Relaxed structures from a DFT study of interstitial O at the As core of the Lomer edge dislocation in GaAs (F-43m)

They can include metastable forms and reference structures, such as a clean host or a free molecule. Learned potentials proposed many of the starting structures, and made any amorphous part.

The defect in the dipole's cell (As280Ga280O), relaxed in r2SCAN:
561
Lattice="19.9079 -20.1493 -2.0116 19.9108 20.1493 1.9971 0 0 16.0337" pbc="T T T"
Ga 19.954 -18.004 -0.006
As 22.047 -16.566 -0.008
As 18.076 -16.514 -0.007
Ga 20.44 -12.252 -0.008
Ga 24.433 -12.285 -0.009
Ga 16.544 -12.147 -0.007
Ga 12.632 -11.983 -0.005
As 26.513 -10.885 -0.009
As 18.531 -10.758 -0.007
As 22.453 -10.815 -0.009
As 10.618 -10.676 -0.004
As 14.639 -10.682 -0.006
Ga 8.638 -6.677 -0.003
Ga 12.601 -6.676 -0.005
Ga 16.499 -6.567 -0.006
Ga 20.37 -6.476 -0.009
Ga 24.379 -6.478 -0.006
Ga 28.493 -6.389 -0.016
Ga 32.609 -6.404 0.002
As 10.619 -5.363 -0.004
As 6.733 -5.225 -0.003
As 14.506 -5.226 -0.005
As 18.356 -5.039 -0.007
As 22.321 -5.026 -0.01
As 26.364 -4.993 0.002
As 34.718 -4.987 -0.013
As 30.573 -4.894 -0.004
Ga 9.4 -1.24 -0.004
Ga 11.833 -1.241 -0.004
Ga 5.559 -0.823 -0.001
Ga 15.67 -0.823 -0.006
Ga 1.55 -0.743 0
Ga 19.672 -0.741 -0.007
Ga 23.687 -0.69 0.001
Ga 37.337 -0.699 -0.011
Ga 33.254 -0.633 -0.011
Ga 27.654 -0.499 0.084
As 19.557 -19.406 1.997
Ga 18.292 -15.098 1.997
Ga 22.259 -15.143 1.996
As 20.329 -13.675 1.996
As 24.348 -13.738 1.995
As 16.474 -13.525 1.997
Ga 18.53 -9.364 1.997
Ga 22.453 -9.371 1.996
Ga 26.504 -9.394 1.994
Ga 10.619 -9.333 2
Ga 14.628 -9.336 1.998
As 8.611 -8.018 2.001
As 12.627 -8.018 1.999
As 16.579 -7.936 1.998
As 20.471 -7.901 1.996
As 24.463 -7.934 1.998
As 28.517 -7.876 1.995
Ga 10.618 -4.031 2
Ga 6.848 -3.865 2.001
Ga 14.387 -3.866 2
Ga 18.157 -3.626 1.997
Ga 22.124 -3.597 1.996
Ga 26.216 -3.512 1.993
Ga 34.844 -3.529 1.989
Ga 30.545 -3.363 1.972
As 8.794 -2.513 2
As 12.441 -2.514 2.001
As 5.125 -2.215 2.002
As 16.108 -2.214 1.997
As 20.043 -2.146 1.996
As 24.049 -2.114 1.996
As 37 -2.12 1.991
As 28.206 -2.008 1.979
As 32.841 -2.03 1.991
Ga 8.184 1.91 2.002
Ga 13.045 1.91 1.999
Ga 4.057 2.098 2.004
Ga 17.17 2.1 1.998
Ga 21.177 2.153 2.002
Ga 35.927 2.204 1.99
Ga 25.083 2.256 2.034
Ga 28.79 2.685 1.986
Ga 32.254 2.666 1.983
As 10.616 3.107 2.001
As 6.242 3.467 2.002
As 14.987 3.469 1.999
As 19.086 3.588 1.999
As 23.035 3.667 2.009
As 26.767 3.94 1.999
As 34.277 3.922 1.989
As 30.529 4.274 1.993
Ga 8.603 7.718 2.001
Ga 12.636 7.717 2.001
Ga 16.711 7.865 2
Ga 20.699 7.907 1.999
Ga 24.597 8.01 1.997
Ga 28.514 8.17 1.994
As 10.62 9.241 2.002
As 14.634 9.262 2.001
As 18.687 9.339 1.999
As 22.611 9.397 1.996
As 26.506 9.47 1.995
Ga 24.651 13.584 1.995
Ga 16.781 13.673 2.002
Ga 20.784 13.672 1.998
As 18.837 15.119 1.997
As 22.795 15.111 1.996
Ga 19.951 -18.005 4.001
As 22.045 -16.567 4
As 18.074 -16.515 4.001
Ga 20.44 -12.252 4.001
Ga 24.433 -12.284 3.999
Ga 16.544 -12.148 4.002
Ga 12.633 -11.981 4.003
As 26.512 -10.883 3.999
As 18.531 -10.758 4.002
As 22.453 -10.815 4
As 10.62 -10.674 4.004
As 14.64 -10.681 4.003
Ga 8.636 -6.676 4.005
Ga 12.6 -6.677 4.003
Ga 16.498 -6.567 4.003
Ga 20.366 -6.478 4
Ga 24.377 -6.467 3.999
Ga 28.47 -6.373 3.996
Ga 32.584 -6.377 3.994
As 10.617 -5.363 4.004
As 6.731 -5.225 4.005
As 14.505 -5.226 4.004
As 18.354 -5.039 4.001
As 22.316 -5.027 4
As 26.354 -4.972 3.996
As 34.698 -4.977 3.996
As 30.524 -4.846 3.99
Ga 9.4 -1.239 4.004
Ga 11.834 -1.24 4.005
Ga 5.556 -0.823 4.007
Ga 15.675 -0.823 4.002
Ga 1.544 -0.744 4.008
Ga 19.686 -0.741 4.001
Ga 23.721 -0.692 4.001
Ga 37.327 -0.701 3.995
Ga 27.815 -0.62 3.996
Ga 33.234 -0.623 3.996
As 7.752 0.528 4.006
As 13.48 0.529 4.003
As 3.68 0.694 4.008
As 17.55 0.696 4.001
As 21.579 0.749 4.001
As 25.611 0.828 4.001
As 35.432 0.814 3.994
As 29.276 1.345 3.994
As 31.765 1.338 3.995
Ga 10.616 4.633 4.005
Ga 6.404 4.91 4.006
Ga 14.828 4.91 4.004
Ga 18.879 5.012 4.004
Ga 22.836 5.073 4.012
Ga 26.681 5.312 4.001
Ga 34.37 5.298 3.994
Ga 30.529 5.574 3.998
As 8.582 6.214 4.006
As 12.65 6.213 4.005
As 16.791 6.413 4.004
As 20.802 6.488 4.006
As 24.664 6.634 4.001
As 28.521 6.838 3.999
As 32.538 6.834 3.997
Ga 10.623 10.745 4.006
Ga 14.652 10.746 4.01
Ga 18.692 10.783 4.004
Ga 22.616 10.791 4.001
Ga 26.52 10.816 3.999
As 16.685 12.216 4.006
As 20.676 12.249 4.002
As 24.569 12.216 3.999
As 12.646 12.259 4.013
Ga 22.988 16.523 4
Ga 19.021 16.551 4.001
As 21.1 18 4.001
As 19.557 -19.406 6.005
Ga 18.292 -15.099 6.005
Ga 22.259 -15.143 6.004
As 20.328 -13.676 6.004
As 24.347 -13.738 6.003
As 16.474 -13.525 6.007
Ga 18.529 -9.365 6.006
Ga 22.454 -9.367 6.003
Ga 26.501 -9.391 6.002
Ga 30.525 -9.399 6.001
Ga 10.618 -9.333 6.009
Ga 14.628 -9.336 6.007
As 8.61 -8.018 6.01
As 12.626 -8.018 6.008
As 16.579 -7.936 6.007
As 20.469 -7.902 6.005
As 24.463 -7.928 6.003
As 28.512 -7.87 6.002
Ga 10.617 -4.031 6.008
Ga 6.848 -3.864 6.009
Ga 14.387 -3.865 6.008
Ga 18.159 -3.626 6.005
Ga 22.128 -3.594 6.004
Ga 26.218 -3.518 6.002
Ga 34.834 -3.522 6
Ga 30.525 -3.361 6.002
As 8.793 -2.513 6.008
As 12.441 -2.514 6.009
As 5.123 -2.215 6.011
As 16.109 -2.214 6.006
As 20.046 -2.147 6.005
As 24.055 -2.114 6.004
As 36.995 -2.119 5.999
As 28.218 -2.02 6.002
As 32.83 -2.026 6
Ga 8.184 1.909 6.01
Ga 13.047 1.909 6.007
Ga 4.056 2.097 6.012
Ga 17.175 2.099 6.005
Ga 21.186 2.15 6.004
Ga 25.121 2.213 6.004
Ga 35.924 2.202 5.998
Ga 28.788 2.68 6.002
Ga 32.257 2.674 6.001
As 10.616 3.106 6.008
As 6.241 3.467 6.01
As 14.989 3.467 6.007
As 19.093 3.585 6.005
As 23.06 3.645 6.005
As 26.768 3.935 6.003
As 34.28 3.926 6
As 30.525 4.273 6.002
Ga 8.601 7.718 6.01
Ga 12.633 7.718 6.009
Ga 16.711 7.864 6.009
Ga 20.696 7.912 6.006
Ga 24.598 8.012 6.004
Ga 28.516 8.172 6.002
As 10.617 9.243 6.01
As 14.633 9.261 6.012
As 18.685 9.341 6.008
As 22.611 9.398 6.004
As 26.508 9.471 6.003
Ga 24.648 13.585 6.003
Ga 16.769 13.679 6.007
Ga 20.778 13.673 6.006
As 18.827 15.121 6.006
As 22.79 15.111 6.005
Ga 19.954 -18.004 8.008
As 22.046 -16.566 8.008
As 18.075 -16.514 8.009
Ga 20.439 -12.253 8.008
Ga 24.433 -12.284 8.007
Ga 16.544 -12.147 8.012
Ga 12.632 -11.983 8.012
As 26.512 -10.883 8.006
As 18.531 -10.758 8.011
As 22.452 -10.815 8.006
As 10.618 -10.676 8.013
As 14.639 -10.682 8.011
Ga 8.636 -6.676 8.014
Ga 12.6 -6.676 8.012
Ga 16.498 -6.567 8.011
Ga 20.366 -6.477 8.008
Ga 24.377 -6.467 8.007
Ga 28.47 -6.373 8.008
Ga 32.584 -6.376 8.007
As 10.617 -5.363 8.013
As 6.731 -5.225 8.014
As 14.505 -5.226 8.012
As 18.354 -5.038 8.009
As 22.316 -5.027 8.008
As 26.354 -4.972 8.009
As 34.698 -4.977 8.004
As 30.524 -4.846 8.013
Ga 9.4 -1.239 8.013
Ga 11.834 -1.24 8.013
Ga 5.556 -0.823 8.015
Ga 15.675 -0.823 8.01
Ga 1.544 -0.744 8.016
Ga 19.686 -0.741 8.009
Ga 23.721 -0.692 8.007
Ga 37.327 -0.701 8.003
Ga 27.815 -0.62 8.009
Ga 33.234 -0.623 8.004
As 7.752 0.528 8.014
As 13.479 0.529 8.011
As 3.68 0.694 8.016
As 17.55 0.696 8.009
As 21.579 0.749 8.008
As 25.611 0.828 8.007
As 35.432 0.814 8.003
As 29.276 1.345 8.01
As 31.765 1.338 8.007
Ga 10.616 4.632 8.012
Ga 6.403 4.91 8.014
Ga 14.828 4.909 8.011
Ga 18.88 5.01 8.008
Ga 22.836 5.073 7.998
Ga 26.681 5.312 8.004
Ga 34.37 5.298 8.006
Ga 30.529 5.574 8.006
As 8.582 6.213 8.013
As 12.65 6.212 8.012
As 16.793 6.409 8.01
As 20.802 6.487 8.005
As 24.664 6.634 8.006
As 28.521 6.837 8.006
As 32.538 6.833 8.004
Ga 14.642 10.757 8.012
Ga 18.688 10.785 8.011
Ga 22.614 10.791 8.008
Ga 26.518 10.816 8.008
As 16.679 12.221 8.011
As 24.567 12.216 8.008
As 12.63 12.277 8.012
As 20.673 12.25 8.009
Ga 22.985 16.523 8.009
Ga 19.016 16.552 8.01
As 21.097 18 8.009
As 19.563 -19.405 10.013
Ga 18.291 -15.099 10.013
Ga 22.259 -15.143 10.012
As 20.329 -13.675 10.013
As 24.347 -13.738 10.011
As 16.473 -13.526 10.016
Ga 18.53 -9.363 10.015
Ga 22.453 -9.371 10.01
Ga 26.503 -9.394 10.01
Ga 10.618 -9.334 10.017
Ga 14.628 -9.336 10.015
As 8.61 -8.018 10.018
As 12.626 -8.018 10.016
As 16.579 -7.936 10.015
As 20.471 -7.901 10.013
As 24.462 -7.934 10.007
As 28.517 -7.876 10.009
Ga 10.617 -4.031 10.017
Ga 6.848 -3.865 10.018
Ga 14.387 -3.866 10.016
Ga 18.157 -3.626 10.014
Ga 22.124 -3.597 10.012
Ga 26.216 -3.512 10.012
Ga 34.844 -3.529 10.012
Ga 30.545 -3.363 10.032
As 8.794 -2.513 10.017
As 12.441 -2.514 10.017
As 5.125 -2.215 10.02
As 16.108 -2.214 10.015
As 20.043 -2.147 10.014
As 24.049 -2.114 10.012
As 37 -2.12 10.007
As 28.207 -2.009 10.026
As 32.841 -2.029 10.009
Ga 8.184 1.909 10.018
Ga 13.045 1.909 10.015
Ga 4.057 2.098 10.02
Ga 17.17 2.1 10.012
Ga 21.177 2.153 10.008
Ga 35.927 2.204 10.006
Ga 25.083 2.256 9.975
Ga 28.79 2.685 10.018
Ga 32.254 2.666 10.018
As 10.615 3.107 10.017
As 6.242 3.467 10.018
As 14.987 3.468 10.015
As 19.087 3.587 10.013
As 23.035 3.667 10.001
As 26.767 3.94 10.006
As 34.277 3.922 10.011
As 30.529 4.274 10.01
Ga 8.601 7.718 10.017
Ga 12.633 7.717 10.015
Ga 16.711 7.864 10.012
Ga 20.699 7.906 10.01
Ga 24.597 8.01 10.01
Ga 28.514 8.169 10.011
As 10.617 9.243 10.015
As 14.633 9.26 10.011
As 18.687 9.338 10.013
As 22.611 9.397 10.011
As 26.506 9.47 10.011
Ga 24.648 13.585 10.012
Ga 16.769 13.679 10.016
Ga 20.778 13.673 10.014
As 18.827 15.121 10.014
As 22.79 15.111 10.013
Ga 27.653 -0.498 11.921
Ga 19.953 -18.004 12.018
As 22.046 -16.566 12.017
As 18.074 -16.515 12.018
Ga 20.44 -12.252 12.017
Ga 24.433 -12.285 12.015
Ga 16.544 -12.147 12.019
Ga 12.632 -11.982 12.02
As 26.513 -10.885 12.014
As 18.531 -10.758 12.019
As 22.453 -10.815 12.016
As 10.617 -10.676 12.021
As 14.639 -10.681 12.019
Ga 8.637 -6.677 12.022
Ga 12.601 -6.677 12.02
Ga 16.499 -6.567 12.019
Ga 20.37 -6.476 12.018
Ga 24.379 -6.479 12.011
Ga 28.494 -6.389 12.019
Ga 32.608 -6.404 11.999
As 10.619 -5.363 12.021
As 6.733 -5.225 12.022
As 14.506 -5.226 12.02
As 18.355 -5.039 12.018
As 22.321 -5.026 12.018
As 26.364 -4.993 12.002
As 34.718 -4.987 12.013
As 30.573 -4.894 12.008
Ga 9.4 -1.239 12.021
Ga 11.833 -1.241 12.021
Ga 5.559 -0.822 12.023
Ga 15.67 -0.823 12.019
Ga 1.55 -0.743 12.023
Ga 19.672 -0.741 12.017
Ga 23.686 -0.69 12.006
Ga 37.337 -0.699 12.008
Ga 33.254 -0.633 12.012
As 7.753 0.529 12.023
As 13.477 0.53 12.02
As 3.683 0.695 12.024
As 17.542 0.697 12.017
As 21.559 0.753 12.016
As 35.439 0.815 12.01
As 25.52 0.893 11.981
As 29.266 1.343 12.019
As 31.759 1.315 12.016
Ga 10.616 4.633 12.02
Ga 6.404 4.91 12.023
Ga 14.827 4.91 12.019
Ga 18.877 5.011 12.017
Ga 22.837 5.072 12.013
Ga 26.676 5.31 12.012
Ga 34.369 5.296 12.015
Ga 30.527 5.573 12.015
As 8.582 6.214 12.021
As 12.65 6.213 12.02
As 16.791 6.413 12.018
As 20.802 6.486 12.016
As 24.662 6.635 12.015
As 28.517 6.835 12.015
As 32.536 6.833 12.014
Ga 10.623 10.745 12.02
Ga 14.652 10.746 12.014
Ga 18.693 10.781 12.017
Ga 22.616 10.789 12.016
Ga 26.519 10.815 12.015
As 16.685 12.215 12.016
As 20.676 12.249 12.017
As 24.568 12.215 12.015
As 12.646 12.258 12.011
Ga 22.988 16.523 12.018
Ga 19.021 16.551 12.019
As 21.1 18 12.017
As 19.563 -19.405 14.023
Ga 18.292 -15.099 14.022
Ga 22.259 -15.143 14.021
As 20.329 -13.676 14.021
As 24.347 -13.738 14.02
As 16.473 -13.526 14.022
Ga 18.531 -9.364 14.023
Ga 22.455 -9.37 14.02
Ga 26.503 -9.398 14.019
Ga 10.619 -9.334 14.025
Ga 14.628 -9.336 14.024
As 8.61 -8.018 14.026
As 12.627 -8.018 14.024
As 16.579 -7.936 14.024
As 20.471 -7.902 14.021
As 24.466 -7.933 14.02
As 28.52 -7.886 14.019
Ga 10.619 -4.031 14.025
Ga 6.852 -3.865 14.026
Ga 14.387 -3.866 14.024
Ga 18.153 -3.627 14.022
Ga 22.114 -3.591 14.021
Ga 26.145 -3.584 14.019
Ga 34.921 -3.532 14.017
Ga 30.794 -3.448 14.019
As 8.796 -2.513 14.025
As 12.442 -2.514 14.026
As 5.132 -2.214 14.028
As 16.107 -2.213 14.023
As 20.036 -2.145 14.022
As 24.037 -2.1 14.021
O 29.574 -2.073 14.016
As 37.043 -2.119 14.015
As 32.96 -2.049 14.017
As 27.83 -1.763 14.019
Ga 8.185 1.91 14.027
Ga 13.044 1.91 14.024
Ga 4.057 2.098 14.029
Ga 17.168 2.1 14.022
Ga 21.173 2.154 14.021
Ga 35.925 2.203 14.015
Ga 25.09 2.25 14.021
Ga 28.784 2.683 14.019
Ga 32.248 2.662 14.018
As 10.615 3.108 14.025
As 6.242 3.468 14.027
As 14.986 3.469 14.024
As 19.084 3.589 14.022
As 23.036 3.662 14.022
As 26.765 3.94 14.019
As 34.272 3.918 14.017
As 30.525 4.272 14.018
Ga 8.603 7.718 14.026
Ga 12.636 7.717 14.024
Ga 16.711 7.865 14.023
Ga 20.699 7.906 14.021
Ga 24.597 8.011 14.02
Ga 28.513 8.169 14.019
As 10.62 9.241 14.024
As 14.634 9.262 14.023
As 18.687 9.339 14.022
As 22.611 9.397 14.02
As 26.506 9.47 14.02
Ga 24.651 13.584 14.02
Ga 16.781 13.672 14.02
Ga 20.784 13.671 14.021
As 18.837 15.119 14.023
As 22.795 15.111 14.022
As 7.754 0.529 16.031
As 13.477 0.53 16.028
As 3.684 0.695 16.033
As 17.542 0.698 16.027
As 21.559 0.754 16.027
As 35.439 0.815 16.021
As 29.266 1.343 16.019
As 31.759 1.315 16.019
Ga 10.616 4.633 16.03
Ga 6.404 4.91 16.031
Ga 14.827 4.911 16.028
Ga 18.877 5.012 16.028
Ga 22.837 5.072 16.03
Ga 26.676 5.31 16.027
Ga 34.369 5.296 16.019
Ga 30.527 5.573 16.022
As 8.582 6.214 16.03
As 12.65 6.214 16.029
As 16.791 6.413 16.028
As 20.802 6.487 16.027
As 24.662 6.635 16.025
As 28.517 6.835 16.024
As 32.536 6.833 16.021
Ga 10.63 10.742 16.03
Ga 14.651 10.749 16.029
Ga 18.693 10.782 16.028
Ga 22.616 10.79 16.025
Ga 26.519 10.815 16.024
As 16.686 12.217 16.028
As 20.677 12.249 16.026
As 24.569 12.215 16.024
As 12.645 12.264 16.029
Ga 19.048 16.549 16.027
Ga 22.998 16.523 16.026
As 21.116 18.002 16.026
As 25.521 0.893 16.061
